Computed values

pseudomorphic V/θ-TaN(0001) with a clean, Ta-terminated substrate, 2 ML coverage by r2SCAN+rVV10 (remark: the slab's magnetism may be an artefact) => Φ 3.67 eV, d_min between first-ML atoms and substrate Ta 2.68 angstrom, q_Bader per atom (first layer) 0.20 e, top-layer spin magnetic moment per atom (Hirshfeld, absolute value) 2.16 μ_B, Ed − EF of the surface layer 0.76 eV
a-GaZnO (Ga:Zn = 1:5), O atom (bonded to 4 Zn; 2.77 Å from the defect) at an O vacancy holding one H (charge -1; as H on metal; the missing O was bonded to 1 Ga and 3 Zn; nearest metals Zn at 1.4 Å, Zn at 1.9 Å, Zn at 2.0 Å, Ga at 2.3 Å and Zn at 3.3 Å) by LAK on r2SCAN geometries (remark: such values missed their lab check; a learned potential made the glass; it may ionize in a larger cell; metals trap two of the electrons, and in HSE06 such forms are almost never as stable as charge +1) => NQCC C_Q for ¹⁷O -3.20 MHz
gas-phase reaction Ti(NEtMe)(OMe)3 → TiH(OMe)3 + MeN=CHMe by transition-state theory on ωB97M-V//PBE0-D3(BJ) (remark: not checked against measurements) => common logarithm of the unimolecular rate coefficient in the high-pressure limit (s⁻¹), 200 °C -6.8, common logarithm of the unimolecular rate coefficient in the high-pressure limit (s⁻¹), 300 °C -3.4, common logarithm of the unimolecular rate coefficient in the high-pressure limit (s⁻¹), 400 °C -0.9
clean Si(001)-(2×1) under −3.0% biaxial strain, reaction Ge (adatom) + Si (top layer) → Ge (top layer) + Si (adatom) (an adatom's exchange into the top layer), 2.22 nm² surface cell by rev-vdW-DF2//r2SCAN+rVV10 (remark: not checked against measurements; a spin crossing wasn't calculated; a structure isn't fully relaxed; its electronic state is in doubt) => E_act 1.21 eV, energy barrier of the reverse step 0.88 eV
otherwise H-passivated (112̄0) surface of 4H-SiC, band of the Si-H stretch of SiH bonded to three C (the higher in wavenumber of 2 such; 2 modes per cell) at the reacting site after the step SiH4(g) → SiH3* + H* (at two bonded surface atoms (bare Si and bare C)), cell area 1.1 nm² by rev-vdW-DF2 (remark: the product may have lower forms) => average length of the bonds undergoing the stretching vibration 1.492 angstrom
Al(CH₃O)Cl₂ surface species on an Al₃Ta(110) slab with aluminum termination by RPBE//rev-vdW-DF2 (remark: the same calculation in rev-vdW-DF2 missed its lab check on binding energies) => harmonic Gibbs free energy of adsorption at 10 Pa and 200 °C -0.47 eV, harmonic Gibbs free energy of adsorption at 10 Pa and 300 °C -0.20 eV, harmonic Gibbs free energy of adsorption at 10 Pa and 400 °C 0.08 eV
H/Si(100)-(2×1) (1 ML, one H per dimer atom), Hf atom (in Br3Hf; bonded to 3 Br, and to Si of the surface) of the adsorbed product of the step Si-H* + HfBr4 → Si-HfBr3* + HBr, adsorbed at a surface density of 0.85 × 10¹⁴ per cm² by r2SCAN+rVV10 (remark: the product may have lower forms) => min. Hf-Br bond distance 2.44 angstrom, longest Hf-Br bond distance 2.45 angstrom, adsorbate–surface Hf–Si bond length 2.65 angstrom, vertical distance above the highest heavy atom of the adsorbate-free surface 2.7 angstrom
Al/Ni-terminated Cmmm Ni5Al3(001) with a flat, clean surface, cut with its top layer 1.86 Å above the next (Al/Ni) layer, termination variant 1, primitive surface cell, with the a axis shorter than b by r2SCAN (remark: not checked against measurements) => probability of electron reflection into another band 0.15